Calculated properties

At the r2SCAN level, LaDyNi3P3O [P4/nmm, No. 129] shows a ΔH_f of -1.54 eV per atom. According to HSE06, Hf11Zr7N24 [Amm2, No. 38] has a ΔH_f of -1.69 eV per atom. At the r2SCAN level, sulvanite-type Cu3TaS4 shows a ΔH_f of -0.72 eV per atom. At the B3LYP level, AlGe8P [Imm2, No. 44] shows a ΔH_f of -0.12 eV per atom. According to r2SCAN, SrC3F [P-3m1, No. 164] has a ΔH_f of -1.28 eV per atom. At the r2SCAN level, Ag6ZnSi [P-6m2, No. 187] shows a ΔH_f of 0.10 eV per atom. According to r2SCAN+rVV10, BiNF [R3m, No. 160] (spin-restricted) has a ΔH_f of -0.46 eV per atom. According to PBEsol, Os4GaSi3 [P4/mmm, No. 123] has a ΔH_f of -0.32 eV per atom. According to r2SCAN, Sc3S4 [Cmmm] has a ΔH_f of -2.21 eV per atom. At the r2SCAN+rVV10 level, Sn3O4 [P21/c, No. 14] shows a ΔH_f of -1.65 eV per atom. At the PBEsol level, LiCaPdAgSb2 [R3m] shows a ΔH_f of -0.54 eV per atom. According to r2SCAN, FeBe2 [Fd-3m, No. 227] has a ΔH_f of -0.23 eV per atom.